DFT results

We ran r²SCAN on IrSn₂ intermetallic (No. 225) and found that its shear modulus is 34.3 GPa, its Young's modulus is 94.6 GPa, its Poisson ratio is 0.38, its density is 11.1 g/cm³, its hydrostatic bulk modulus is 129 GPa and its universal anisotropy index is 0.13.

When zirconium zinc silicide (ZrZnSi) (No. 62) is calculated with r²SCAN, the shear modulus is 85.7 GPa, the Young's modulus is 212 GPa, the Poisson ratio is 0.23, the density is 6.28 g/cm³, the hydrostatic bulk modulus is 132 GPa and the universal anisotropy index is 0.16.

We ran r²SCAN on BiSnF7 (P21/c) and found that its shear modulus is 26.6 GPa, its Young's modulus is 66.0 GPa, its Poisson ratio is 0.24, its density is 5.48 g/cm³, its hydrostatic bulk modulus is 40.3 GPa and its universal anisotropy index is 2.6.

We ran r²SCAN on magnesium zinc oxide (MgZn₂O₃) (No. 71) and found that its shear modulus is 89.6 GPa, its Young's modulus is 231 GPa, its Poisson ratio is 0.29, its density is 5.87 g/cm³, its hydrostatic bulk modulus is 184 GPa and its universal anisotropy index is 0.43.

We ran r²SCAN on CuAu₄ZnAl₂ intermetallic (No. 166) and found that its shear modulus is 27.0 GPa, its Young's modulus is 76.4 GPa, its Poisson ratio is 0.41, its density is 13 g/cm³, its hydrostatic bulk modulus is 146 GPa and its universal anisotropy index is 8.7.

When Hf2Ni2Rh4B (I4/mmm) is calculated with r²SCAN, the shear modulus is 94.5 GPa, the Young's modulus is 249 GPa, the Poisson ratio is 0.32, the density is 12.3 g/cm³, the hydrostatic bulk modulus is 231 GPa and the universal anisotropy index is 0.12.

When HfTi2Ni4As4 (Pm) is calculated with r²SCAN, the shear modulus is 74.4 GPa, the Young's modulus is 192 GPa, the Poisson ratio is 0.29, the density is 8.19 g/cm³, the hydrostatic bulk modulus is 150 GPa and the universal anisotropy index is 0.08.

We ran r²SCAN on strontium palladium silicide (SrPd₂Si₂) (No. 129) and found that its shear modulus is 43.2 GPa, its Young's modulus is 113 GPa, its Poisson ratio is 0.31, its density is 6.39 g/cm³, its hydrostatic bulk modulus is 100 GPa and its universal anisotropy index is 0.61.